First-principles data

We ran RPBE on the neutral fluorine interstitial in Zr₃Si₃N₈ [R3] (28-site supercell, all Δμ = 0 relative to the elemental phases) (remark: doubtful: it includes the strain energy of another functional's geometry) and found that its defect formation enthalpy ΔH_f is -1.16 eV.

When a neutral missing nickel atom (11-fold site) in Co₃Ni₃P₄ [Pmm2] (30-site supercell, all Δμ = 0 relative to the elemental phases) is calculated with MACE-MPA-0 (machine-learned potential), the defect formation enthalpy ΔH_f is 0.84 eV.

We ran MACE-MPA-0 (machine-learned potential) on a neutral missing nitrogen atom (site 3 of 4) in B₃N₂P [Cm] (36-site supercell, all Δμ = 0 relative to the elemental phases) (remark: doubtful: it relaxed to a cell whose proportions differ from the given one's by over 8%) and found that its defect formation enthalpy ΔH_f is 3.29 eV.

When a neutral Ge vacancy in Sn2CGe [R3m] (28-atom cell, from the pure elements) is calculated with DFT-PBEsol (remark: doubtful: it includes the strain energy of another functional's geometry), the defect formation enthalpy ΔH_f is -0.07 eV.